Simulation summary

r2SCAN on r2SCAN+rVV10 geometries gives an S atom (bonded to 4 W of the surface) of reacted SOCl2 (split into S (on W), O (on W) and 2 × Cl (on W)) on bare W(110) (coverage 0.88 per nm²) (remark: other products may be lower) a ground-state Bader charge of S of -0.88 e, a final-state partial charge on S from Bader analysis, including the charge of the core hole of -0.67 e and a Bader electron gain ΔN of the adsorbate in response to core ionization (overestimates the transferred charge) of 0.80.

r2SCAN on r2SCAN+rVV10 geometries predicts that an S atom (in F2S, which has no bond to the surface; bonded to 2 F) of reacted SF4 (split into F2S (with no bond to the surface) and 2 × F (on Si)) on Si(100)-(2×1):Cl with Cl–Si–Si–Cl dimers (at a coverage of 0.85/nm²) (remark: other products may be lower) has a ground-state Bader charge of S of 1.29 e.